First-principles data

[WC] rutile TiO2 (space group P42/mnm), (001) surface, 8.9 Å film: calculated energy gap = 2.38 eV; vs observed: bulk TiO2 (rutile, P42/mnm): band gap = 3.05 eV (298 K)